TaW3Se8 [P-6m2], +1.6% biaxial strain in the (0001) plane, other dimensions held by GFN1-xTB (tight binding) => near-Fermi-level density of states (DOS, window half-width ≈ 0.4 eV) 0.301 states/eV per atom, strain energy Es 5.488 meV/atom, average in-plane stress (tensile positive) 2.919 GPa
Ti3TaC3 [Cmcm], biaxially strained by +1.6% in the (010) plane by HSEsol+SOC => near-Fermi-level density of states (DOS, window half-width ≈ 0.4 eV) 0.303 states/eV per atom
Ti2Co5NiAl4 [I4/mmm], +0.5% [001] uniaxial strain by OFR2 => near-Fermi-level density of states (DOS, window half-width ≈ 0.4 eV) 0.694 states/eV per atom
Mn3PtPdNi7 [Pmmm] by WC => near-Fermi-level density of states (DOS, window half-width ≈ 0.4 eV) 1.085 states/eV per atom, electron spin polarization in an energy window around EF 4.81 %, maximum local spin moment 3.261 Bohr magnetons
Ca3Ni8Cd [R3m], pressure: 5 GPa by DFT-PBEsol => near-Fermi-level density of states (DOS, window half-width ≈ 0.4 eV) 0.865 states/eV per atom
TiCoSi [Pnma] by MS2 => near-Fermi-level density of states (DOS, window half-width ≈ 0.4 eV) 0.702 states/eV per atom
MoRh [Pmma] by SOGGA => near-Fermi-level density of states (DOS, window half-width ≈ 0.4 eV) 0.672 states/eV per atom
Pd8Mn [I4/mmm], ferromagnetic (001) sheets with alternating magnetization by DFT-PBEsol => near-Fermi-level density of states (DOS, window half-width ≈ 0.4 eV) 1.281 states/eV per atom, maximum local spin moment 3.882 Bohr magnetons
BaSrCo4P8 [P4/mmm], biaxially strained by +3% in the (001) plane by DFT-PBEsol => near-Fermi-level density of states (DOS, window half-width ≈ 0.4 eV) 0.551 states/eV per atom, average in-plane stress (tensile positive) 6.087 GPa
Fe6Cu3PdNi2 [P4/mmm], biaxially strained by -1.5% in the (001) plane by DFT-HSE06 => near-Fermi-level density of states (DOS, window half-width ≈ 0.4 eV) 0.407 states/eV per atom, electron spin polarization in an energy window around EF -46.86 %, maximum local spin moment 3.230 Bohr magnetons
TaIrP [Pnma] by LAK => near-Fermi-level density of states (DOS, window half-width ≈ 0.4 eV) 0.609 states/eV per atom
C10H6Br2AgI4N2 [P-1] by r²SCAN+D3(BJ)-ATM (remark: doubtful: the average over energy may be far from the value at the Fermi level itself, and can even change the other way) => near-Fermi-level density of states (DOS, window half-width ≈ 0.4 eV) 0.113 states/eV per atom
VSn2TaTe7Se [Pm], at 8 GPa by r²SCAN+D3(BJ) => near-Fermi-level density of states (DOS, window half-width ≈ 0.4 eV) 0.437 states/eV per atom
ScRhGa [Pnma] by DFT-r2SCAN => near-Fermi-level density of states (DOS, window half-width ≈ 0.4 eV) 0.593 states/eV per atom
U2Fe3Ge [P63/mmc] by DFT-r2SCAN (remark: doubtful: a missing or small moment may come from starting with too little spin, or none) => near-Fermi-level density of states (DOS, window half-width ≈ 0.4 eV) 1.435 states/eV per atom
WCr2PtC [P4/mmm] by DFT-HSE06 => near-Fermi-level density of states (DOS, window half-width ≈ 0.4 eV) 0.389 states/eV per atom, maximum local spin moment 2.357 Bohr magnetons